First-principles data

[r²SCAN+rVV10] Sr2GeS4 (P2_1/m, #11): computed lowest direct bandgap = 2.81 eV